Computed values

Ni2PdCo2 (No. 12) by r2SCAN => density of states within about 0.2 eV of the Fermi level 0.977 states/eV per atom, spin polarisation near the Fermi level -73.18 %, largest spin moment on one atom 1.968 μB
CoNi7Si2Ge2 (Pm), at 5 GPa by PET-OMat-S (machine-learned potential) => volume 11.1 Å³/atom
Al2PAs (No. 31), +1.2% uniaxial strain along [010] by HSE06 => mean electron mass 0.31 m_e
CdMgSeTe (No. 160), -1% biaxial strain in the (10-10) plane by GW (G₀W₀@r²SCAN) => theoretical smallest direct gap 2.166 eV
Co2PtCu4Al3 (P3m1) by MACE-MPA-0 (machine-learned potential) => lowest optical phonon at the zone centre (negative if imaginary) 67.63 cm⁻¹
Nb2VPd12 (I4/m) by SevenNet-0 (machine-learned potential) => shear modulus (Hill average) 36.68 GPa, Young's modulus (Hill average) 103.0 GPa, elastic constant C11 211.7 GPa, elastic constant C12 149.8 GPa, elastic constant C13 169.2 GPa, elastic constant C33 198.1 GPa
DyKO2 (No. 166) by PBEsol+SOC => density of states within about 0.2 eV of the Fermi level 1.333 states/eV per atom, largest spin moment on one atom 4.729 μB, largest orbital moment on one atom, in size 2.524 μB
InAl3PAs3 (Pmm2), -2.4% uniaxial strain along [001] by HSE06 => lattice constant a 4.079 Å, lattice constant b 4.079 Å, lattice constant c 11.20 Å, density 4.025 g/cm³, mean distance to the nearest neighbour 2.450 Å, shortest distance from In to its first shell of neighbours 2.591 Å